Calculated properties

At the HSEsol level, the (112̄0) surface of GaMgZn (space group P6̄m2) (thickness t = 13.0 Å) shows a theoretical bandgap of 0.0 eV.

At the HISS+SOC level, Ag₂FeLa₅ (space group Pbam) shows a mean density of states in a window of roughly ±0.4 eV centred on E_F of 0.878 states/eV per atom.

According to SevenNet-0 (machine-learned potential), Ge_Mg in Mg₃N₂ (magnesium nitride) (space group Ia3̄) (1 out of 24) has a substitution energy of 1.2 eV.

At the HSE06 hybrid DFT level, W_Al (4-fold site) in theta-alumina (1 out of 12) (remark: doubtful: a label or description may not fit the structure that was computed) shows a doped-site bond distance d_avg, averaged over the 4 nearest neighbours of 2.047 Å.